formula	space group	method	net moment [μB per atom]
orthorhombic Zr3CoAs2 (zirconium cobalt arsenide)	Pnma, no. 62	r2SCAN	0.00
HfNbN2	P4/mmm	r2SCAN	0.00
orthorhombic Ba5Ga4Se10 (barium gallium selenide)	Fmm2, no. 42	r2SCAN+rVV10	0.00
cubic Hf-Ni-Be compound Hf6Ni8Be15	Fm-3m, no. 225	r2SCAN	0.00
Ba3MgTa2O9	P-3m1	r2SCAN	0.00
trigonal Ge2Te3	P-3, no. 147	r2SCANh	0.00
triclinic Mo7O56P16V	P-1, no. 2	r2SCAN+U	0.19
Ni4ScSb3O12	P1	r2SCAN+U+rVV10	0.00